Calculated properties

According to PBE0@PBE, GaSbO4 (P3121) (on the lattice of GaAsO4) has a theoretical lowest direct band-gap energy E_dir of 4.393 eV. At the PBEsol level, Zr4CdGeC2 (P-6m2) (on the lattice of Zr4ZnGeC2) shows a DOS near E_F (about ±0.2 eV) of 0.512 states/eV per atom. According to PBEsol, CaF2-type NiSi2 (remark: without LO-TO splitting) has a highest optical phonon frequency at Γ of 330 1/cm. At the PET-MAD-S 1.6 (machine-learned potential) level, C15 SrPt2 (on the lattice of BaPt2) shows a polycrystalline shear modulus in the Voigt-Reuss-Hill approximation of 50.97 GPa, a Hill Young's modulus E_H of 128.9 GPa, an elastic tensor component C11 of 147.8 GPa, an elastic tensor component C12 of 62.84 GPa, an elastic tensor component C44 of 57.59 GPa and a Poisson's ratio ν_H in the Hill approximation of 0.264. According to LDA, GeSe2 (P-3m1) (on the lattice of TiSe2) has a DOS near E_F (about ±0.2 eV) of 0.348 states/eV per atom. At the LDA level, CoFe3 (P4/mmm) (+0.75% biaxial strain in the (001) plane) shows a DOS near E_F (about ±0.2 eV) of 0.832 states/eV per atom, a Fermi-surface average of v_F of 2.847 10⁵ m/s, a spin polarization P close to the Fermi level of 0.64 % and a maximum site-projected spin moment of 2.442 μ_B. At the PBEsol level, SnSi3O8 (Cmmm) (+2.4% uniaxial strain along [100], other dimensions held) (remark: without LO-TO splitting) shows a highest optical phonon frequency at Γ of 889 1/cm. At the PBEsol level, InAlN2 (P-6m2) shows a volume of 13 A^3/atom. At the HSE06@PBE level, Y5LuTa2O14 (C2/m) shows a theoretical lowest direct band-gap energy E_dir of 5.300 eV. According to PBEsol, C14 Laves phase TiFe2 (P63/mmc) (+3% uniaxial strain along [11-20]) (remark: doubtful) has a strain energy per atom of 7.100 meV per atom. According to GLLB-SC, tetragonal CaTiO3 (I4/mcm) (remark: doubtful) has a CBM effective mass of 0.98 mₑ. According to PBE+D3(BJ), MgZn3O4 (P3m1) has a CBM effective mass of 0.21 mₑ.